Calculated properties

With PBE, we obtain for Ca₂FeSbO₆ in No. 11 (remark: not the ground state; doubtful) an electronic density of states near the Fermi level (within about 0.4 eV) of 0.190 states/eV per atom and a spin polarisation of the electronic states near the Fermi level of -46.10 %.

Calculations on IrS2 in Pa-3 with optB88-vdW yield an electronic density of states near the Fermi level (within about 0.4 eV) of 0.677 states/eV per atom.

Calculations on Co₇NiSi₈ in No. 146 (+0.75% biaxial strain in the (0001) plane) with PBEsol yield an electronic density of states near the Fermi level (within about 0.4 eV) of 0.309 states/eV per atom, an elastic strain energy of 1.618 meV/atom and an average of the two in-plane principal stresses (tension taken as positive) of 3.264 GPa.

With rSCAN, we obtain for Zr₃Ta₃Mo₂Si₄ in No. 38 an electronic density of states near the Fermi level (within about 0.4 eV) of 0.611 states/eV per atom.

Calculations on hexagonal Mg₂Ni (-0.75% biaxial strain in the (10-10) plane) with PBEsol yield an electronic density of states near the Fermi level (within about 0.4 eV) of 0.484 states/eV per atom, an elastic strain energy of 0.868 meV/atom and an average of the two in-plane principal stresses (tension taken as positive) of -1.107 GPa.

Calculations on rubidium-intercalated graphite (RbC₈) with PBE (remark: doubtful) yield an electronic density of states near the Fermi level (within about 0.4 eV) of 0.191 states/eV per atom.

Calculations on Mg₅CuO₆ in No. 12 with PBE (remark: doubtful) yield an electronic density of states near the Fermi level (within about 0.4 eV) of 0.220 states/eV per atom and a spin polarisation of the electronic states near the Fermi level of -86.22 %.

Calculations on TaNbCN in Pmn21 with PBE yield an electronic density of states near the Fermi level (within about 0.4 eV) of 0.503 states/eV per atom and an energy per atom referenced to the Cm-ordered phase with 75% unlike pairs of -0.449 meV/atom.

With PBE+D3(BJ), we obtain for B6N5Sb in Amm2 an electronic density of states near the Fermi level (within about 0.4 eV) of 0.129 states/eV per atom.

With PBEsol, we obtain for Co2Ni3Si10 in Immm (remark: doubtful: the average over energy may be far from the value at the Fermi level itself, and can even change the other way) an electronic density of states near the Fermi level (within about 0.4 eV) of 0.169 states/eV per atom.

With PBEsol, we obtain for Nb2Se5 in Pmmn an electronic density of states near the Fermi level (within about 0.4 eV) of 0.335 states/eV per atom.

Calculations on VMo₃N₂ in No. 12 with PBEsol yield an electronic density of states near the Fermi level (within about 0.4 eV) of 0.562 states/eV per atom.